According to PBEsol, Cu3Pb surface alloy on Cu(100), confined to the top layer (remark: the added element's arrangement is assumed) has a work function φ of 4.13 eV.
According to optB88-vdW//rev-vdW-DF2, a (10-15) slab of elemental ruthenium [P6_3/mmc, no. 194] (outer planes as cut: Ru/Ru/Ru/Ru at depths of 0.0/0.1/0.8/0.9 Å) (remark: not checked against measurements) has a work function φ of 4.87 eV. In the lab, Ru (hcp, P63/mmc) shows a work function of 4.71 eV (298 K).
According to r²SCAN+rVV10 on rescaled PBEsol geometries, a (132) slab of scandium trialuminide (L12 structure, unreconstructed, vicinal to (111), second lowest-energy edge termination in PBEsol at midway chemical potentials, whose least coordinated atom is Al with 6 neighbours, with 0.33 fewer Sc atoms per period than the crystal and its terraces would have) (remark: not checked against measurements) has a work function φ of 4.49 eV.
According to PBEsol, a (335) slab of aluminium [Fm-3m, no. 225] (stepped surface with (111) terraces, unreconstructed) (remark: not checked against measurements) has a work function φ of 4.19 eV. When Al (Fm-3m) is measured, the work function is 4.2 eV (approximate).